{"formula": "VSnSeS₃", "case": "sheet", "xc": "DFT (PBE)", "remark": "doubtful: it includes the strain energy of another functional's geometry", "mixing energy relative to isostructural VSnSe₄ and VSnS₄ sheets [meV per atom]": -12.48}